First-principles data

When Ga3In2Mg3 in Immm, No. 71 is calculated with SG4, the D(E) averaged from about 0.2 eV below to about 0.2 eV above E_F is 0.388 states/eV per atom.
When AlGa2N2P in P3m1, No. 156 (P = 10 GPa) is calculated with r2SCAN+rVV10, the D(E) averaged from about 0.2 eV below to about 0.2 eV above E_F is 0.084 states/eV per atom.